First-principles data

PBEsol gives GaAlN2 [Cm] a computed widest gap near the Fermi level of 2.782 eV and a computed gap between filled and empty levels of 2.782 eV.
r2SCAN+D3(BJ) gives a sheet of P2Se3 [P21/c] (3 layers) an electron affinity of 3.69 eV.
r²SCAN gives an atomically thin sheet of GeSe2 [P-3m1, no. 164] (3-layer) a density of states within about 0.2 eV of the Fermi level of 0.161 states/eV per atom.
SevenNet-0 (machine-learned potential) predicts that Ta2NbC3 [P-3m1] has a volume of 11.3 Å³ per atom.